According to HSE06-D3(BJ)//r2SCAN+rVV10, the reaction Sr* + 2 F* + TMEDA(g) → Sr vacancy + SrF2(TMEDA)(g) (TMEDA = tetramethylethylenediamine) at a top Sr atom (originally bonded to 7 F) on SrF$_{2}$(111) facet (1.29 nm² supercell) (remark: not checked against measurements) has an overall reaction energy per atom removed of 5.17 eV.